clean Si(100)-p(2×2) with buckled dimers vs. amorphous HfO₂ with 6.7 OH/nm², initial uptake of SnCl4 with no inhibitor, precursor at 10 Pa / transition-state theory on rev-vdW-DF2//r2SCAN+rVV10 (no better than guessing on published processes) (remark: this method missed its lab check on sticking probabilities; first steps on ideal surfaces, not a film's selectivity; one patch of a glass that a learned potential made; the limits are for a further step that takes 1 s or no time; this approach missed its lab check on selectivity; uptake on HfO2 may be too high; uptake on bare Si may be too high) / lower limit of log10 of the uptake rate on bare Si over that on HfO2 (400 °C): 0.2 / lower limit of log10 of the uptake rate on bare Si over that on HfO2 (550 °C): 0.9 / upper limit of log10 of the uptake rate on bare Si over that on HfO2 (400 °C): 1.6 / upper limit of log10 of the uptake rate on bare Si over that on HfO2 (550 °C): 2.0